{"compound": "MgTi4N5", "space_group": "No. 71", "method": "DFT-PBEsol", "remark": "without LO-TO splitting", "maximum zone-center phonon frequency (no LO-TO splitting) [cm-1]": 618}
{"compound": "Co4Al13", "space_group": "Pnnm", "method": "DFT (LDA)", "DOS within ~0.4 eV of E_F [states/eV per atom]": 0.316}